Simulation summary

Ir2CuO6 [P4_2/mnm], F substituting for O (FO) (site 1 of 2), 1 in every 24 substituted / PBEsol / density of states within about 0.4 eV of the Fermi level 0.678 states/eV per atom
La10Ge3As3 [P-62m], Ga substituting for Ge (GaGe), 1 in every 6 substituted / rev-vdW-DF2 (remark: doubtful: it includes the strain energy of another functional's geometry) / substitution energy 0.81 eV
cadmium indium oxide (CdIn2O4) [I4_1/amd], Pt substituting for Cd (PtCd), 1 in every 4 substituted / PBEsol / net spin moment of the cell 2.074 μB / largest spin moment on one atom 1.160 μB
dibarium silicide (Ba2Si) [Pnma], (0 1 0) slab, 10.5-Å-thick slab / HSE06 / calculated band gap 0.36 eV
Hf2TaS4Se2 [C2/m], two-dimensional (2D) nanosheet, thickness of 2 layers / vdW-DF-cx / work function 5.27 eV
MnPt2Zn8 [Immm] / PBEsol+DMFT (remark: not the ground state) / largest lasting moment of a d shell in the paramagnet 2.791 μB / largest instantaneous moment of a d shell 3.063 μB
In5BN3P3 [P3m1] / HSE06 / elastic constant C33 233.9 GPa / elastic constant C44 34.49 GPa / Poisson's ratio (Hill average) 0.320
SiSn [Pnnm], (001) surface, 10.6 Å film, hydrogen-capped / mBEEF / electron affinity 3.56 eV
indium orthoarsenate (InAsO4) [I4_1/amd], (1 1 0) slab, 9.7-Å-thick slab / r2SCAN / ionization energy 8.25 eV
Sc4GeC2Bi [P-6m2], P substituting for C (PC), 1 in every 8 substituted / PBEsol (remark: doubtful: the cells may differ in a second way, such as a distortion that only some of them made, so their differences needn't come from the stated change) / density of states within about 0.4 eV of the Fermi level 0.315 states/eV per atom
scheelite-type lutetium vanadate, Dy substituting for Lu (Dy_Lu), 1 in every 4 substituted / DD-r²SCANH (remark: doubtful) / calculated widest gap near the Fermi level 4.686 eV / calculated gap between filled and empty levels 4.686 eV; vs expt.: undoped LuVO4 (I41/amd): band gap 3.8 eV (single crystal)
AlGaN2 [P3m1], neutral Ga vacancy (site 2 of 2), 32-atom cell, from the pure elements / PET-OMat-S (machine-learned potential) / formation energy 6.86 eV
Sc3VRu4(1 1 0) slab [P4/mmm], 4.4-Å-thick slab / HSE06 / calculated band gap 0.00 eV
LaAgSb2 [P4/nmm], neutral B interstitial defect (B_i), 32-atom supercell, elemental reference states / r2SCAN / formation energy 2.77 eV
In5AlP5Sb [P3m1], Ge substituting for P (GeP) (site 2 of 5), 1 in every 15 substituted / r²SCAN+D3(BJ) (remark: doubtful: the moment doesn't fit the electron count, so bands are partly filled on this k-mesh) / net spin moment of the cell 0.556 μB / largest spin moment on one atom 0.046 μB
half-Heusler TaIrGe / PET-MAD-S 1.6 (machine-learned potential) / bulk modulus 189 GPa